Computed values

Q: What does ωB97X-D3(BJ) give for the transition state of the gas-phase abstraction Ir(Me-amd)(CO)2 + Cl → Ir(CH3NC(CH3)NCH2)(CO)2 + HCl (doublet path; Me-amd: N,N'-dimethylacetamidinate)?
A: The α minus β electron population on the first reactant's atoms is 0.73.

Task: estimate the RPBE + harmonic transition-state theory on rescaled r²SCAN geometries and vibrations result for phosphorus diffusing interstitially in iridium(IV) oxide (space group P4₂/mnm, #136) (along the slowest direction, in the (001) plane) (remark: not checked against measurements; one saddle of the network is mostly a move of host atoms, with an assumed prefactor; most of the impurity would be trapped at vacancies, so a measured diffusivity would be lower; reaching this path from the most stable site may cost more).
Answer: log10 of the diffusion coefficient in m²/s at 100 °C -43.6, log10 of the diffusion coefficient in m²/s at 400 °C -26.8, log10 of the diffusion coefficient in m²/s at 800 °C -19.1, activation energy for diffusion from the Arrhenius slope at 400 °C 2.78 eV and log10 D_0 (D_0 in m²/s, T = 400 °C) -6.0

Task: estimate the ωB97X-D3(BJ) result for gaseous Y(SiH3)Cp2.
Answer: μ 4.66 D

Task: estimate the r²SCAN ΔSCF on r²SCAN+rVV10 geometries result for a surface O atom (bonded to 3 Zr, and to Hf of the adsorbate; 0.5 Å below the adsorbate-free surface's top heavy atom) beside the adsorbed product of the step Hf(NMe2)3* → Hf(NMe2)2* + NMe2* (earlier: Hf(NMe2)4 dissociates at its bond to NMe2) on pristine (1̄11) facet of m-ZrO₂ (surface coverage 0.75 nm⁻²) (remark: its lab check passed, but had no case like this; the product may have lower forms).
Answer: O 1s BE (vs. E_vac of the adsorbate-free surface, one-point calibration to experiment) 536.00 eV, binding energy offset of the oxygen 1s photoemission peak from the substrate's own peak 0.85 eV, initial-state component of the O 1s binding energy shift with respect to the substrate line 0.79 eV and relaxation contribution to the O 1s chemical shift with respect to the substrate peak 0.06 eV

Task: estimate the transition-state theory with Eckart tunneling on ωB97M-V//ωB97X-D3(BJ) result for the bimolecular gas-phase exchange WBr₅ + SiH₂Cl₂ → WHBr₄ + SiHBrCl₂ (remark: not checked against measurements; strong spin-orbit coupling is left out).
Answer: log10 k at 100 °C (high-pressure limit, k in cm³ molecule⁻¹ s⁻¹) -23.4, log10 k at 200 °C (high-pressure limit, k in cm³ molecule⁻¹ s⁻¹) -21.8, log10 k at 300 °C (high-pressure limit, k in cm³ molecule⁻¹ s⁻¹) -20.8 and log10 k at 400 °C (high-pressure limit, k in cm³ molecule⁻¹ s⁻¹) -20.0

Task: estimate the r²SCAN+rVV10 result for an isolated slab with 8 metal-atom layers built from bulk ferroelectric Pca21 Hf₀.₅Zr₀.₅O₂ in the (101) orientation (c is the polar axis, cation planes alternate between Hf and Zr, top and bottom surfaces each carry 3 excess O as peroxide per cell (37 Å²)) (remark: not checked against measurements; includes the effect of the field from its faces' net charge; the bare film is only metastable).
Answer: adsorption energy per O atom as peroxide, relative to the bare film and O₂ (negative if favorable) 0.192 eV

Q: What does harmonic transition-state theory on rev-vdW-DF2 give for the reaction Mo(PhEt)2* → Mo(cyclo[C(CHCH3)CHCHCHCHCH])(PhEt)* + H* on Mo(321) precovered with 5.4 CO per nm² (1.67 nm² cell, PhEt: ethylbenzene) (remark: this method missed its lab check on clean surfaces' barriers; the barrier may be too low, as DFT didn't follow the whole path; may be too fast, as any rise to the separated fragments isn't counted)?
A: The log₁₀ of the reaction probability per gas-surface collision at 300 °C, without blocking by the layer is 0.0.

Task: estimate the r²SCAN+rVV10 result for a free-standing Hf₀.₅Zr₀.₅O₂ slab (parent phase: tetragonal P42/nmc, orientation: (101), cation layers: 6) (indexed on a 3.6 × 3.6 × 5.2 Å cell, Hf and Zr in alternate planes, with 2 H2O taken up on each face, doped with 1 La for Hf and 1 interstitial H per 45 Å² cell, dopants in the middle layers) (remark: not checked against measurements; sensitive to the arrangement of H; its sign can depend on which middle layer the dopants took).
Answer: vacuum-level offset relative to its undoped value (high-E_vac face minus low-E_vac face, labelled prior to doping) 0.71 eV